DFT results

| Compound | Symmetry | Case | Functional | Formation energy [eV per atom] | measured |
|---|---|---|---|---|---|
| ZnYON | P3m1 | - | r²SCAN | -1.91 | - |
| Na5Ir2HF12 | C2 | spin polarisation off | r²SCAN | -2.26 | - |
| Th2SiC | R-3m | - | r²SCAN | -0.46 | - |
| V2BeO6 | C2 | - | r2SCAN+rVV10 | -2.58 | - |
| SnZnPt | F-43m | - | GGA-PBEsol | -0.44 | - |
| KRbCs2I4 | R-3m | - | r2SCAN+rVV10 | -1.73 | - |
| InI | Cmcm | - | optB86b-vdW | -0.49 | formation enthalpy -116.3 kJ/mol, or -0.6027 eV/atom (298 K) |
| TiCoGe | P-62m | - | r²SCAN | -0.57 | - |